Computed values

MACE-MPA-0 (machine-learned potential) gives Ag5Si [P-62m] an average volume per atom of 17.4 Å3/atom.
DFT (PBEsol) predicts that Ti$_3$Ir$_2$NiAl$_2$Si [Amm2] has an average volume per atom of 14.2 Å3/atom.
DFT (r2SCAN) predicts that ordered Ga$_{0.5}$Al$_{0.5}$As$_{0.25}$Sb$_{0.75}$ [Fmm2] (Amm2 order) has an average volume per atom of 27.5 Å3/atom.
DFT (PBEsol) gives LiAlSe2 [I-42d] (-0.8% uniaxial strain along [100]) an average volume per atom of 23.0 Å3/atom.
PET-OMat-S (machine-learned potential) predicts that AlHfTi$_2$N$_4$ [P2/m] has an average volume per atom of 10.0 Å3/atom.
hybrid DFT (HSE06) predicts that Al5Ga3N8 [C222] has an average volume per atom of 8.6 Å3/atom.
DFT (PBEsol) predicts that Ti2Co2In [P4/mbm] has an average volume per atom of 14.1 Å3/atom.
PET-OMAD-S (machine-learned potential) predicts that BaAg$_2$GeSe$_2$Te$_2$ [Fmm2] has an average volume per atom of 28.5 Å3/atom.
hybrid DFT (HSE06) gives Al$_3$Ga$_3$S$_6$TeSe$_2$ [Cm] an average volume per atom of 23.8 Å3/atom.
r2SCAN+rVV10 gives Pb$_6$S$_2$SeTe$_3$ [Pmmm] an average volume per atom of 30.9 Å3/atom.
hybrid DFT (HSE06) predicts that SrTiIrGa [F$\bar{4}$3m] has an average volume per atom of 17.8 Å3/atom.
DFT (r2SCAN) gives CaFeIrGe2 [I-4m2] an average volume per atom of 17.6 Å3/atom.
PET-OMat-S (machine-learned potential) gives Ni$_5$ZnAl$_2$ [Cmmm] an average volume per atom of 11.6 Å3/atom.
PET-OMAD-S (machine-learned potential) predicts that Y$_3$PSb$_2$ [P$\bar{3}$m1] (-0.75% biaxial strain in the (0001) plane) has an average volume per atom of 26.0 Å3/atom.
DFT (r2SCAN) gives SmSb₂O₄Cl [P4/mmm, No. 123] an average volume per atom of 16.1 Å3/atom.
DFT (PBEsol) gives Ca$_2$Ti$_2$O$_5$ [Pmmm] (remark: doubtful: it relaxed to a cell whose proportions differ from the given one's by over 8%) an average volume per atom of 12.4 Å3/atom.